Computed values

isolated slab with 5 metal-atom layers built from bulk P21/c HfO2 in the (111) orientation, with 3 H2O taken up on each face per 49 Å² cell by r²SCAN+rVV10 (remark: not checked against measurements) -> interlayer spacing between cation layers 1 and 2 (numbered from the surface, averaged over both faces) 2.821 Å, interlayer spacing between cation layers 2 and 3 (numbered from the surface, averaged over both faces) 2.815 Å
Pbcn Hf0.5Zr0.5O2 (100) slab in vacuum (6 cation layers), indexed on a 4.9 × 5.7 × 5.2 Å cell, Hf and Zr in alternate planes, with 1 H2O taken up on each face per 30 Å² cell by r²SCAN+rVV10 (remark: not checked against measurements) -> interlayer spacing between cation layers 1 and 2 (numbered from the surface, averaged over both faces) 2.496 Å, interlayer spacing between cation layers 2 and 3 (numbered from the surface, averaged over both faces) 2.474 Å, interlayer spacing between cation layers 3 and 4 (numbered from the surface, averaged over both faces) 2.477 Å
free-standing (001) slab of polar orthorhombic (Pca21) ZrO2 with 4 cation layers, polar axis c, in-plane lattice relaxed, with areas as cut, bare, faces named by its polarization as cut by r²SCAN+rVV10 (remark: not checked against measurements; the film left that phase as it relaxed, and what it became depends on the search) -> distance between cation planes 1 and 2, counting from the positively polarised side 2.441 Å, distance between cation planes 2 and 3, counting from the positively polarised side 2.884 Å, distance between cation planes 3 and 4, counting from the positively polarised side 2.441 Å